Simulation summary

[WC] VHg (Pm-3m) (remark: not the ground state; doubtful: it includes the strain energy of another functional's geometry): energy relative to the P21/m phase = 208.5 meV per atom